{"compound": "La5Sb4Te (1 0 3)", "space_group": "Immm, No. 71", "method": "DFT-r2SCAN", "work function [eV]": 3.35}
{"compound": "La3Si (1 1 1)", "space_group": "Pnma, No. 62", "method": "DFT-r2SCAN", "work function [eV]": 2.48}